Calculated properties

Compound, Space group, Functional, Result
C24H21F2NO3, P1, r²SCAN+rVV10, elastic constant C45 -0.4 GPa; elastic constant C46 0.4 GPa; elastic constant C56 -0.9 GPa
Zr3Ir, I-42m, DFT (r2SCAN), elastic constant C11 163 GPa; elastic constant C12 137 GPa; elastic constant C13 92.9 GPa; elastic constant C33 171 GPa; elastic constant C44 39.1 GPa; elastic constant C66 17.8 GPa
ScSe3, Cmcm, r²SCAN+rVV10, elastic constant C44 15.0 GPa; elastic constant C55 70.8 GPa; elastic constant C66 15.0 GPa
Cl3H3NSc, P-1, r²SCAN+rVV10, elastic constant C24 -2.8 GPa; elastic constant C25 -2.6 GPa; elastic constant C26 4.2 GPa; elastic constant C34 0.1 GPa; elastic constant C35 -5.4 GPa; elastic constant C36 1.3 GPa
Hf3NbZn8, R3m, DFT (r2SCAN), elastic constant C11 232 GPa; elastic constant C12 82.2 GPa; elastic constant C13 76.7 GPa; elastic constant C33 231 GPa; elastic constant C44 73.3 GPa; elastic constant C14 3.2 GPa
AgCoF5, C2/c, r²SCAN+U, elastic constant C44 4.3 GPa; elastic constant C55 26.0 GPa; elastic constant C66 16.4 GPa; elastic constant C15 -9.9 GPa; elastic constant C25 20.8 GPa; elastic constant C35 -11.6 GPa
CaLaY, P4/nmm, DFT (r2SCAN), elastic constant C11 53.2 GPa; elastic constant C12 1.8 GPa; elastic constant C13 18.7 GPa; elastic constant C33 38.6 GPa; elastic constant C44 21.1 GPa; elastic constant C66 8.4 GPa
SiWZr, Pnma, DFT (r2SCAN), elastic constant C44 139 GPa; elastic constant C55 116 GPa; elastic constant C66 159 GPa
AgF7Y2, R-3m, DFT (r2SCAN), elastic constant C11 146 GPa; elastic constant C12 57.2 GPa; elastic constant C13 44.0 GPa; elastic constant C33 124 GPa; elastic constant C44 17.9 GPa; elastic constant C14 7.2 GPa
Al2FeSc6, P-62m, DFT (r2SCAN), elastic constant C11 112 GPa; elastic constant C12 48.5 GPa; elastic constant C13 50.9 GPa; elastic constant C33 98.0 GPa; elastic constant C44 53.6 GPa
AgAuMg, Imm2, DFT (r2SCAN), elastic constant C44 52.3 GPa; elastic constant C55 37.2 GPa; elastic constant C66 60.9 GPa
Mn3Ru, Immm, DFT (r2SCAN), elastic constant C11 158 GPa; elastic constant C12 128 GPa; elastic constant C13 122 GPa; elastic constant C22 221 GPa; elastic constant C23 38.1 GPa; elastic constant C33 218 GPa
Ba2AlGe2, Ibam, DFT (r2SCAN), elastic constant C11 56.3 GPa; elastic constant C12 22.7 GPa; elastic constant C13 19.8 GPa; elastic constant C22 58.7 GPa; elastic constant C23 16.9 GPa; elastic constant C33 75.6 GPa
perovskite NdO3Ti, -, r²SCAN+U, elastic constant C11 232 GPa; elastic constant C12 151 GPa; elastic constant C13 156 GPa; elastic constant C22 268 GPa; elastic constant C23 125 GPa; elastic constant C33 277 GPa
Ba2Bi2O2Se3, C2/m, r²SCAN+rVV10, elastic constant C46 5.8 GPa
MoTa2Ti6, P-3, DFT (r2SCAN), elastic constant C15 3.7 GPa